{"formula": "orthorhombic Cs2VOF5", "sg": "Imm2", "xc": "the Bethe-Salpeter equation (on r²SCAN's bands)", "total oscillator strength of the first bright exciton [per nm³]": 0.17, "height of the lowest singlet exciton above the lowest triplet [meV]": 268.3, "binding energy of the lowest singlet exciton by the Bethe-Salpeter equation [eV]": 4.156, "height of the first bright exciton above the lowest singlet [meV]": 1737}
{"formula": "tetragonal K3ZnH5", "sg": "I4/mcm", "xc": "the Bethe-Salpeter equation (on r²SCAN's bands)", "total oscillator strength of the first bright exciton [per nm³]": 2.69, "best-polarised oscillator strength of the first bright exciton [per nm³]": 4.0, "binding energy of the lowest singlet exciton by the Bethe-Salpeter equation [eV]": 0.869, "height of the first bright exciton above the lowest singlet [meV]": 0.000}
{"formula": "Na3HSe", "sg": "Pm-3m", "xc": "the Bethe-Salpeter equation (on r²SCAN's bands)", "total oscillator strength of the first bright exciton [per nm³]": 14.85, "best-polarised oscillator strength of the first bright exciton [per nm³]": 14.8, "binding energy of the lowest singlet exciton by the Bethe-Salpeter equation [eV]": 0.526, "height of the first bright exciton above the lowest singlet [meV]": 0.000, "separation of the lowest singlet from the first that isn't dark [meV]": 0.000}
{"formula": "Tl2PbBi2O6", "sg": "P-3", "xc": "the Bethe-Salpeter equation (on r²SCAN's bands)", "total oscillator strength of the first bright exciton [per nm³]": 0.39, "height of the lowest singlet exciton above the lowest triplet [meV]": 87.0, "binding energy of the lowest singlet exciton by the Bethe-Salpeter equation [eV]": 0.294, "height of the first bright exciton above the lowest singlet [meV]": 0.000}
{"formula": "cubic RbNbBr6", "sg": "F-43m", "xc": "the Bethe-Salpeter equation (on r²SCAN's bands)", "total oscillator strength of the first bright exciton [per nm³]": 1.11, "height of the lowest singlet exciton above the lowest triplet [meV]": 234.5, "binding energy of the lowest singlet exciton by the Bethe-Salpeter equation [eV]": 1.180, "height of the first bright exciton above the lowest singlet [meV]": 575}
{"formula": "triclinic RbCO2N6", "sg": "P-1", "xc": "the Bethe-Salpeter equation (on r²SCAN's bands)", "total oscillator strength of the first bright exciton [per nm³]": 0.43, "height of the lowest singlet exciton above the lowest triplet [meV]": 654.7, "best-polarised oscillator strength of the first bright exciton [per nm³]": 1.3, "binding energy of the lowest singlet exciton by the Bethe-Salpeter equation [eV]": 2.278, "height of the first bright exciton above the lowest singlet [meV]": 371, "separation of the lowest singlet from the first that isn't dark [meV]": 0.000}
{"formula": "tetragonal NH4GaF4", "sg": "I4/mcm", "xc": "the Bethe-Salpeter equation (on r²SCAN's bands)", "total oscillator strength of the first bright exciton [per nm³]": 3.38, "height of the lowest singlet exciton above the lowest triplet [meV]": 229.9, "best-polarised oscillator strength of the first bright exciton [per nm³]": 5.1, "binding energy of the lowest singlet exciton by the Bethe-Salpeter equation [eV]": 1.544, "height of the first bright exciton above the lowest singlet [meV]": 398}
{"formula": "hexagonal BN", "sg": "P6_3/mmc", "lab value": "exciton binding energy 150 meV, or 0.15 eV (hexagonal, approximate)", "xc": "the Bethe-Salpeter equation (on r²SCAN's bands)", "total oscillator strength of the first bright exciton [per nm³]": 15.78, "height of the lowest singlet exciton above the lowest triplet [meV]": 97.7, "best-polarised oscillator strength of the first bright exciton [per nm³]": 23.7, "binding energy of the lowest singlet exciton by the Bethe-Salpeter equation [eV]": 0.841, "height of the first bright exciton above the lowest singlet [meV]": 122, "separation of the lowest singlet from the first that isn't dark [meV]": 122}